Within r²SCAN+U, Ba2MnSiO6 (P21/m) is found to have a formation energy of -2.88 eV atom⁻¹.